[r²SCAN] triclinic MnIn2S2Se2 [P1, no. 1], on the lattice of MnGa2S2Se2: largest spin moment on one atom = 4.252 μB
[vdW-DF2] KFe2IO6 [R3]: largest spin moment on one atom = 3.651 μB
[HSE] cubic Pb2MnTeO6 [Fm-3m, no. 225], on the lattice of Ba2MnTeO6: largest spin moment on one atom = 4.449 μB
[GGA-PBEsol] tetragonal Sc3TiIn4 [I4/mmm, no. 139], on the lattice of LuSc3In4 (remark: doubtful: two programs disagree under PBEsol): largest spin moment on one atom = 1.067 μB